Simulation summary

La2Rh2Ge (C2/c, monoclinic); r2SCAN; ε″ (interband, 0.5 eV): 50; ε″ (interband, 0.75 eV): 36; ε″ (interband, 1 eV): 33; ε″ (interband, 1.25 eV): 26; ε″ (interband, 1.5 eV): 22; ε″ (interband, 2 eV): 20
HfNbB4 (P6/mmm, hexagonal); r2SCAN; ε″ (interband, 0.5 eV): 25; ε″ (interband, 0.75 eV): 22; ε″ (interband, 1 eV): 31; ε″ (interband, 1.25 eV): 28; ε″ (interband, 1.5 eV): 20; ε″ (interband, 2 eV): 16
Tm3PbC (Pm-3m); r2SCAN; ε″ (interband, 3 eV): 11; ε″ (interband, 5 eV): 5.9
V2ZnC (R3m, rhombohedral); r2SCAN; ε″ (interband, 0.5 eV): 72; ε″ (interband, 0.75 eV): 46; ε″ (interband, 1 eV): 34; ε″ (interband, 1.25 eV): 30; ε″ (interband, 1.5 eV): 24; ε″ (interband, 2 eV): 19